Calculated properties

Crystal & Symmetry & System & Method & Remark & A$_{iso}$(²⁹Si) [MHz] & b(²⁹Si) (A∥ = a + 2b) [MHz] \\
\hline
beta-Si$_{3}$N$_{4}$ & - & Si-site Ge (Ge$_{\mathrm{Si}}$), charge -1, spin 1/2, about Cs symmetry, nucleus: Si with 4 N at 1.65 to 1.74 Å, 3.03 Å from the atom with the most spin, mean of 2 alike & r2SCAN on HSE06 geometries & this charge is never the stable one; the isotropic part lacks core polarization & -41.0 & -4.54 \\
Si2N2O & Cmc21 & C on N's site next to a vacancy of N, charge +3, spin 1/2, about C1 symmetry, nucleus: Si with 1 O at 1.62 Å, 2 N at 1.70 to 1.73 Å and 1 C at 1.85 Å, 1.85 Å from the atom with the most spin & HSE & the isotropic part lacks core polarization & 29.1 & -0.49 \\
3C-SiC & F-43m & B on C's site, 3C polytype, charge +1, spin 1, about C3v symmetry, nucleus: Si with 3 C at 1.86 to 1.88 Å and 1 B at 2.02 Å, 2.02 Å from the atom with the most spin, mean of 3 alike & PBEsol on HSE06 geometries & the ground state is unsure; the isotropic part lacks core polarization & -4.08 & -7.17 \\
Si & - & interstitial Fe (Fe$_{\mathrm{i}}$), charge +1, spin 3/2, about C3v symmetry, nucleus: Si with 4 Si at 2.35 to 2.36 Å, 4.56 Å from the atom with the most spin, mean of 3 alike & r2SCAN on HSE06 geometries & the isotropic part lacks core polarization & -3.44 & -0.45 \\